Simulation summary

When a (01-15)-oriented LiGaGeSi4As2 surface in R3m is calculated with r2SCAN+rVV10, the surface energy γ is 1.08 J/m².
When a (110)-oriented Sc4Ga4Ti7GeNb4Sb4O48 surface in Cm is calculated with r2SCAN, the surface energy γ is 1.11 J/m².
When a (130)-oriented LaAcO2Te surface in Cmcm is calculated with r2SCAN+rVV10, the surface energy γ is 0.94 J/m².
When a (101)-oriented Ag3SnGe3SiP6 surface in Cm is calculated with r2SCAN+rVV10 (remark: may be polar), the surface energy γ is 1.09 J/m².
When a (021)-oriented BaPd3Sb4 surface in Cmcm is calculated with r2SCAN, the surface energy γ is 0.53 J/m².
When the (103) surface of Ni2Ir2Pt in I4/mmm (no spin) is calculated with PBEsol, the surface energy γ is 2.65 J/m².
We ran r2SCAN on a (110)-oriented cubic perovskite BaNbO3 surface and found that its surface energy γ is 1.52 J/m².
When a (211)-oriented Nb6InSb surface in Pm-3 is calculated with r2SCAN, the surface energy γ is 1.95 J/m².
When a (01-15)-oriented Hf2BeC2 surface in R3m is calculated with r2SCAN, the surface energy γ is 2.28 J/m².
We ran r2SCAN+rVV10 on a (310)-oriented Sr5Sb2O2 surface in Ima2 and found that its surface energy γ is 0.82 J/m².
We ran r2SCAN+rVV10 on a (10-11)-oriented Sn3GeTe4 surface in R3m and found that its surface energy γ is 0.34 J/m².
We ran r2SCAN on a (111)-oriented Ba6Sn2NH surface in Fm-3m and found that its surface energy γ is 0.52 J/m².
We ran r2SCAN on a (101)-oriented V2SiO5 surface in P-1 and found that its surface energy γ is 1.34 J/m².
When a (001)-oriented Hf2Si3 surface in I-4m2 is calculated with r2SCAN+rVV10, the surface energy γ is 2.06 J/m².
We ran r2SCAN on the (11-20) surface of LiCu2Sn in P63/mmc and found that its surface energy γ is 0.93 J/m².
We ran r2SCAN on a (001)-oriented TeO2 surface in Pnma and found that its surface energy γ is 0.11 J/m².
When a (010)-oriented YTaRhIrSb2 surface in I212121 is calculated with r2SCAN, the surface energy γ is 1.68 J/m².
When a (10-10)-oriented MgAl2SiO6 surface in R3 is calculated with r2SCAN, the surface energy γ is 1.90 J/m².
When the (001) surface of HoRhGe2 in Immm is calculated with r2SCAN, the surface energy γ is 1.30 J/m².
When a (131)-oriented Na7Ca2Pd surface in Cmcm is calculated with r2SCAN, the surface energy γ is 0.34 J/m².
We ran r2SCAN+rVV10 on a (100)-oriented ScMgAl2 surface in P4/mmm and found that its surface energy γ is 1.45 J/m².
When a (001)-oriented perovskite CaIrO3 surface is calculated with r2SCAN, the surface energy γ is 1.50 J/m².
When a (110)-oriented antiperovskite Sc3AlN surface is calculated with r2SCAN, the surface energy γ is 1.93 J/m².
When a (100)-oriented Pt5P5HS5Cl2 surface in Cc is calculated with r2SCAN, the surface energy γ is 0.04 J/m².
When a (010)-oriented GdFeO3 surface in Pnma is calculated with r2SCAN, the surface energy γ is 1.23 J/m².
We ran r2SCAN on a (131)-oriented NdCrB4 surface in Cmmm and found that its surface energy γ is 2.22 J/m².
When the (103) surface of KCu4Te2S in P4/mmm is calculated with PBEsol (remark: perhaps lowered by a distortion), the surface energy γ is 0.22 J/m².
We ran r2SCAN on a (0001)-oriented KY2AgO4 surface in P-3m1 and found that its surface energy γ is 0.73 J/m².
When the (100) surface of RbFe3Te3 in P21/m is calculated with r2SCAN, the surface energy γ is 0.19 J/m².
When a (123)-oriented CuHgZnAlS4 surface in I-4 is calculated with r2SCAN+rVV10 (remark: may be polar), the surface energy γ is 0.76 J/m².
When a (001)-oriented TlScZr3Ti4O16 surface in P1 is calculated with r2SCAN, the surface energy γ is 0.09 J/m².
When the (211) surface of NaLaRh2O6 in Pmn21 is calculated with r2SCAN, the surface energy γ is 1.34 J/m².